orthorhombic VCr5 (No. 65), (100) face, 12.0-Å-thick slab / r²SCAN / work function: 4.9 eV
monoclinic Zr8CN2 (No. 12), (010) face, 7.7-Å-thick slab / r²SCAN / work function: 3.0 eV
tetragonal TiRu2Ni3Al4 (No. 99), (110) face, 8.4-Å-thick slab / r²SCAN / work function: 4.7 eV
Nb3N (Pnma), (100) surface, 13.7 Å film / GGA-PBEsol / work function: 3.7 eV
rhombohedral AuCuSn2 (No. 148), (11-20) face, 3.7-Å-thick slab / r2SCAN+SOC / work function: 4.5 eV
monoclinic Zr2S3 (No. 12), (010) face, 16.1-Å-thick slab / GGA-PBEsol / work function: 4.2 eV
tetragonal Ti5Zn2Al (No. 139), (100) face, 9.9-Å-thick slab / r2SCAN+D3(BJ) / work function: 3.9 eV
antimony trisulfide (Sb2S3), neutral S_Sb (site 2 of 2) in a sheet, supercell size: 30 atoms / SOGGA (remark: doubtful) / work function: 4.4 eV
tetragonal V5Ga3 (No. 119), (100) face, 5.5-Å-thick slab / r²SCAN / work function: 4.5 eV
BaSr2Zn, film with its surfaces parallel to the (110) planes, ca. 8 Å thick, in the ordered crystal's own setting / r²SCAN / work function: 2.5 eV
Co4ZnGa3 (P4/mmm), (110) surface, 10.0 Å film / r²SCAN / work function: 4.9 eV
monoclinic TiV5 (No. 12), (110) face, 3.6-Å-thick slab / HSEsol / work function: 4.0 eV
trigonal AgAuCuSn (No. 156), (11-20) face, 4.2-Å-thick slab / r2SCAN+D3(BJ) (remark: doubtful) / work function: 4.3 eV
tetragonal PtIn5 (No. 140), (110) face, 3.5-Å-thick slab / vdW-DF-C09 / work function: 3.9 eV
rhombohedral TiZrTaSe6 (No. 146), isolated sheet, 1L / LDA / work function: 5.3 eV
tetragonal SrAuP (No. 109), (100) face, 8.5-Å-thick slab / GGA-PBEsol / work function: 3.2 eV